DFT results

[LAK ΔSCF on r²SCAN geometries] non-crystalline In–Ga–Zn oxide with [In]:[Ga]:[Zn] = 1:1:2, hydroxyl's O at interstitial H (charge -1; with two electrons trapped on metals) (remark: a learned potential made the glass; most sites may ionize in a larger cell; some sites aren't minima in HSE06; most sites include a lasting rearrangement of the glass; most sites are probably less stable than at charge +1): O 1s XPS BE shift variability between sites (1 SD, n = 33) = 0.45 eV
[r²SCAN ΔSCF] amorphous In-Zn oxide (In:Zn = 1:2), hydroxyl's O at interstitial H (charge +1) (remark: a learned potential made the glass; some sites aren't minima in HSE06; some sites include a lasting rearrangement of the glass): O 1s XPS BE shift variability between sites (1 SD, n = 27) = 0.40 eV